First-principles data

r2SCAN on r2SCAN+rVV10 geometries predicts that a surface N atom (bonded to H and Si, and to Si of the adsorbate; donating an H bond to N; 0.1 Å above the adsorbate-free surface's top heavy atom) beside the adsorbed product of the step N-H* + SiH(NMe2)3 → N-SiH(NMe2)2* + HNMe2 on β-Si3N4(0001) termination carrying 6.0 NH2 + 6.0 NH per nm² (surface concentration Γ = 0.67 nm⁻²) (remark: the product may have lower forms) has a N Bader charge (ground state) of -2.01 e and a final-state partial charge on N from Bader analysis, including the charge of the core hole of -1.59 e. r2SCAN on r2SCAN+rVV10 geometries predicts that an N atom (in C4H12N2Sn, which has no bond to the surface; bonded to 2 C and Sn; one of 2 alike) of reacted Sn(NMe2)4 (split into C7H21N3Sn (with CH3 from the slab, with no bond to the surface) and C2H6N (on Si)) on SiO2(101) (α-cristobalite, 4.9 Si–CH3 nm⁻²) (surface concentration Γ = 0.61 nm⁻²) (remark: other products may be lower) has a N Bader charge (ground state) of -1.27 e, a final-state partial charge on N from Bader analysis, including the charge of the core hole of -1.19 e, an extra electrons in the adsorbate's Bader volumes with the core hole relative to the ground state (overestimate of charge transfer) of 0.09 and an initial-state N 1s CLS range over like atoms (max − min) of 0.13 eV. r²SCAN gives B on Al's site next to C on N's site in wurtzite AlN (P63mc) (charge -1) a Bader charge of one N atom 2.1 Å from the defect center of -2.33 e, a 2-atom average of the N net atomic charge (Bader) at 2.2 Å from the defect center of -2.31 e, a 3-atom average of the Al net atomic charge (Bader) at 2.4 Å from the defect center of 2.36 e, a Bader charge of one Al atom 2.8 Å from the defect center of 2.40 e, a Bader charge of one N atom 3.0 Å from the defect center of -2.40 e and a 2-atom average of the Al net atomic charge (Bader) at 3.1 Å from the defect center of 2.39 e. r2SCAN on r2SCAN+rVV10 geometries gives an N atom (bonded to 2 C and Hf) of intact adsorbed Hf(NMe2)4 on clean TiN(100) (surface concentration Γ = 0.86 nm⁻²) a N Bader charge (ground state) of -1.31 e. r2SCAN on r2SCAN+rVV10 geometries predicts that an N atom (in C2H6N; bonded to 2 C, and to Hf of the surface) of reacted SiMe2(NMe2)2 (split into C4H12NSi (on Hf and O) and C2H6N (on Hf)) on clean m-HfO2(-111) (surface concentration Γ = 0.76 nm⁻²) (remark: other products may be lower) has a N Bader charge (ground state) of -1.25 e, a final-state partial charge on N from Bader analysis, including the charge of the core hole of -1.20 e and an extra electrons in the adsorbate's Bader volumes with the core hole relative to the ground state (overestimate of charge transfer) of 0.29. r²SCAN gives P on N's site next to P on N's site in wurtzite GaN (P63mc) (charge 0, atom: N with 4 Ga at 1.92 to 1.95 Å, 3.3 Å from the defect) a net Bader charge on N in the ground state of -1.60 e and a N Bader charge variation ΔQ with respect to the perfect lattice of 0.01 e.